compound	space group	case	theory	remark	surface energy σ [J m-2]
SnGeO4	P-421m	(100) surface, 9.2 Å film	DFT-PBE	doubtful: it includes the strain energy of another functional's geometry	0.94
monoclinic Ca$_{4}$CTeI$_{2}$(0 1 0) surface	C2/m, #12	slab thickness = 6.2 Å	SevenNet-l3i5 (machine-learned potential)	-	0.13
monoclinic CaSb$_{2}$(0 1 0) surface	P2$_{1}$/m, #11	slab thickness = 8.6 Å	PET-OMat-S (machine-learned potential)	-	0.42
CoPdGeSi	P21	(001) surface, 4.7 Å film	DFT-PBE	doubtful: it includes the strain energy of another functional's geometry	0.94
rhombohedral ordered InP$_{0.4}$As$_{0.6}$(11$\bar{2}$0) surface	R3m, #160	slab thickness = 8.5 Å	MACE-MPA-0+D3(BJ) (machine-learned potential)	-	0.68
rhombohedral MgAl$_{2}$N$_{2}$(11$\bar{2}$0) surface	R$\bar{3}$m, #166	slab thickness = 4.5 Å	DFT-PBE	-	1.79
orthorhombic ordered Ta$_{0.5}$Nb$_{0.5}$P(1 0 0) surface	Imm2, #44	slab thickness = 6.6 Å	DFT-PBEsol	-	2.95
rutile VO$_{2}$(0 0 1) surface	-	slab thickness = 7.0 Å	DFT-r2SCAN	doubtful: it includes the strain energy of another functional's geometry	1.65